First-principles data

At the r²SCAN+rVV10//rev-vdW-DF2 level, the reaction HCOOH* → HCOO* + H* on Ru(0001) precovered with 1.9 chd per nm² (1.59 nm² cell, chd: 1,3-cyclohexadiene) (remark: the same calculation in rev-vdW-DF2 missed its lab check on clean surfaces' barriers; any barrier to entering the layer is left out) shows an energy of the transition state relative to the gas-phase reactant of -0.71 eV. According to RPBE//rev-vdW-DF2, CH3CH(CH3)OH* → CH3CH(CH3)O* + H* on EtCp-precovered Ir(111) (1.9 EtCp/nm²) (1.61 nm² cell) (remark: any barrier to entering the layer is left out) has an energy of the transition state relative to the gas-phase reactant of 0.95 eV. At the r²SCAN+rVV10//rev-vdW-DF2 level, the reaction Rh(acac)(cod)* → Rh(acac)* + cod* on Rh(111) precovered with 23.5 B per nm² (1.57 nm² cell, acac: acetylacetonate, cod: 1,5-cyclooctadiene) (remark: the same calculation in rev-vdW-DF2 missed its lab check on clean surfaces' barriers; the layer has a lower arrangement that the search missed; the barrier may be far too high, as the path may not begin at the reactant's lowest pose; the surface itself rearranges; the layer rearranges into a higher form than its reference, and a lower one may exist; the search may have missed a lower arrangement of the layer; the path may rise further; only an estimate, as no saddle converged; the slab's lower magnetic state isn't used) shows an energy of the transition state relative to the gas-phase reactant of -2.07 eV. At the optB88-vdW//rev-vdW-DF2 level, the reaction AlH3(N(CH3)3)* → AlH2(N(CH3)3)* + H* on Al-terminated RuAl(100) precovered with 5.6 Cl per nm² (1.07 nm² cell) (remark: the same calculation in rev-vdW-DF2 missed its lab check on clean surfaces' barriers; the search may have missed a lower arrangement of the layer; any barrier to entering the layer is left out) shows an energy of the transition state relative to the gas-phase reactant of -2.56 eV. According to optB88-vdW//rev-vdW-DF2, the reaction MoCp(CO)2(NO)* → MoCp(CO)2* + NO* on Mo(321) precovered with 10.8 NH per nm² (1.67 nm² cell) (remark: the same calculation in rev-vdW-DF2 missed its lab check on clean surfaces' barriers; the barrier may be far too high, as the path may not begin at the reactant's lowest pose; only an estimate, as no saddle converged) has an energy of the transition state relative to the gas-phase reactant of -0.59 eV. At the RPBE//rev-vdW-DF2 level, the elementary step Ni(CH2CHCH2)2* ⟶ Ni(CH2CHCH2)* + CH2CHCH2* on NiSi2(111) (Si termination) precovered with 5.2 CH2CHCH2/nm² (1.15 nm² cell) (remark: the layer has a lower arrangement that the search missed; the layer rearranges into a higher form than its reference, and a lower one may exist; the search may have missed a lower arrangement of the layer; any barrier to entering the layer is left out) shows an energy of the transition state relative to the gas-phase reactant of 2.26 eV. According to optB88-vdW//rev-vdW-DF2, the reaction AlH(CH3)2* → Al(CH3)2* + H* on Al/Ir-terminated IrAl(110) precovered with 9.8 F per nm² (1.02 nm² cell) (remark: the same calculation in rev-vdW-DF2 missed its lab check on clean surfaces' barriers; the layer has a lower arrangement that the search missed; the saddle has no imaginary mode on a rigid slab; the surface itself rearranges; the layer rearranges into a higher form than its reference, and a lower one may exist; the search may have missed a lower arrangement of the layer; may include a further rebuilding of the surface) has an energy of the transition state relative to the gas-phase reactant of -3.59 eV. At the RPBE//rev-vdW-DF2 level, WOCl4(ads) → WCl4(ads) + O(ads) on WSi2(112) (tetragonal, Si termination, Cl precoverage 6.4 nm⁻²) (1.24 nm² cell) (remark: the layer has a lower arrangement that the search missed; the saddle has no imaginary mode on a rigid slab; the surface itself rearranges; the layer rearranges into a higher form than its reference, and a lower one may exist; may include a further rebuilding of the surface; DFT didn't follow the whole path; the saddle is mainly another motion than the bond's breaking) shows an energy of the transition state relative to the gas-phase reactant of 3.45 eV. According to RPBE//rev-vdW-DF2, the reaction Ni(tmeda)Cl2* → NiCl2* + tmeda* on Ni/Si-terminated NiSi(111) precovered with 2.6 Si per nm² (1.54 nm² cell, tmeda: tetramethylethylenediamine) (remark: the saddle has no imaginary mode on a rigid slab; the surface itself rearranges; DFT didn't follow the whole path; may be bound too weakly, as this method favours another spin; further bonds break past the saddle) has an energy of the transition state relative to the gas-phase reactant of 0.46 eV. At the rev-vdW-DF2 level, the elementary step MoCl4* → MoCl3* + Cl* on tetragonal MoSi2(112) (Si termination) with CH3 pre-adsorbed at 6.5 per nm² (1.24 nm² cell) (remark: this method missed its lab check on clean surfaces' barriers; the layer has a lower arrangement that the search missed; the surface itself rearranges; the layer rearranges into a higher form than its reference, and a lower one may exist; may include a further rebuilding of the surface) shows an energy of the transition state relative to the gas-phase reactant of -0.47 eV and an energy of the transition state less that on the clean surface, both relative to the gas of 2.17 eV. At the r²SCAN+rVV10//rev-vdW-DF2 level, the bond-breaking step that turns adsorbed SiH2F2 into adsorbed SiH2F plus fluorine adatom on Co/Si-terminated CoSi2(110) (remark: the same calculation in rev-vdW-DF2 missed its lab check; a lower path, on which other bonds change too, may exist; it probably has a faster way to split; a reactant or product has no intact minimum) shows an energy of the transition state relative to the gas-phase reactant of 0.43 eV.